DFT results

Crystal, Space group, Case, Method, Remark, Result
BaGd2PdO5, P4/mbm, -, SevenNet-0+D3(BJ) (machine-learned potential), -, heat of formation -2.76 eV/atom
Sr2MgIn2, P4/mbm, -, DFT (PBEsol), -, electronic DOS in a window of about ±0.2 eV centered on the Fermi energy 0.846 states/eV per atom; polycrystalline shear modulus in the Voigt-Reuss-Hill approximation 18.70 GPa; Young's modulus (Voigt–Reuss–Hill average) 46.80 GPa; elastic stiffness constant C11 52.84 GPa; elastic stiffness constant C12 16.38 GPa; elastic stiffness constant C13 23.64 GPa
PdNi4Cu4, I4/mmm, "(110) face, 10.7 Å film", r2SCAN+rVV10, -, surface energy γ 2.64 J m⁻²
half-Heusler ZrRuSb, -, "silicon-for-antimony substitution (Si_Sb), 1 in 8", r2SCAN meta-GGA, -, electronic DOS in a window of about ±0.4 eV centered on the Fermi energy 1.089 states/eV per atom
TlFeBr4, Pnna, -, DFT (PBEsol), not the ground state, heat of formation -0.72 eV/atom
Ba3SiO5, I4/mcm, "Cs substituting for Ba (8-fold site), 1 in 12", PBEsol+SOC, "doubtful: the moment doesn't fit the electron count, so bands are partly filled on this k-mesh", total spin magnetic moment of the cell 0.773 μ_B; largest local magnetic moment (spin contribution) 0.264 μ_B; maximum on-site orbital magnetic moment (absolute value) 0.007 μ_B
TiPd2, I4/mmm, "iron-for-palladium substitution (Fe_Pd), 1 in 18", HSE06 hybrid DFT, doubtful: it includes the strain energy of another functional's geometry, ΔE_sub 1.15 eV
Sr2ZnO3, C2/c, "(001) face, 17.7 Å film", HSE12s, -, calculated VBM–CBM gap 3.78 eV